Simulation summary

## BeZnSe2 (Pna21), Bi substituting for Se (site 1 of 2), 1 in 16
PET-OMat-S (machine-learned potential) results
energy of substitution: 3.28 eV

## Ge3SeTe2 (P3m1), (11-20) surface, 6.1 Å film
GW (G₀W₀@r²SCAN) results
theoretical smallest valence-to-conduction band gap at the same k-point: 1.645 eV